Computed values

Within DFT-r2SCAN, Sn4NiPd2 [R-3m, rhombohedral] (+4.5% [1-100] uniaxial strain, lateral dimensions fixed) (remark: doubtful: the k-mesh, or the interpolation on it, may be too coarse) is found to have a shortest distance from Pd to its first shell of neighbours of 2.610 Å and a longest distance from Pd to its first shell of neighbours of 2.928 Å.

Within DFT-r2SCAN, Pd8Sn3 [C2/m] is found to have a shortest distance from Pd to its first shell of neighbours of 2.714 Å and a longest distance from Pd to its first shell of neighbours of 3.011 Å.

Within DFT-r2SCAN, GaPd6Ca2 [C2/m, monoclinic] is found to have a shortest distance from Pd to its first shell of neighbours of 2.459 Å and a longest distance from Pd to its first shell of neighbours of 3.204 Å.

Within r2SCAN+rVV10, PdTaTe4 [Cm, monoclinic] is found to have a shortest distance from Pd to its first shell of neighbours of 2.713 Å and a longest distance from Pd to its first shell of neighbours of 3.192 Å.